First-principles data

| Crystal | Symmetry | Functional | Result |
|---|---|---|---|
| monoclinic Fe(SeO3)F | P21/c | r²SCAN+U | F 2p PDOS per atom integrated over occupied states 5.7; band center ε_2p − E_VBM of occupied F states -3.30 eV |
| pyrite-type SnN2 | - | DFT (r2SCAN) | Sn 5s PDOS per atom integrated over occupied states 0.9; band center ε_5s − E_VBM of occupied Sn states -8.47 eV; Sn 5p PDOS per atom integrated over occupied states 1.1; band center ε_5p − E_VBM of occupied Sn states -5.31 eV; N 2p PDOS per atom integrated over occupied states 3.8; band center ε_2p − E_VBM of occupied N states -4.87 eV |
| monoclinic Tl2In2Se3 | C2/m | r²SCAN+rVV10 | Se 4p PDOS per atom integrated over occupied states 4.5; band center ε_4p − EF of occupied Se states -3.30 eV |
| rhombohedral Tl2Sr(SeO4)2 | R-3m | DFT (r2SCAN) | Tl 6s PDOS per atom integrated over occupied states 1.8; band center ε_6s − E_VBM of occupied Tl states -1.79 eV; Tl 6p PDOS per atom integrated over occupied states 0.5; band center ε_6p − E_VBM of occupied Tl states -2.90 eV; Se 4p PDOS per atom integrated over occupied states 1.4; band center ε_4p − E_VBM of occupied Se states -5.18 eV |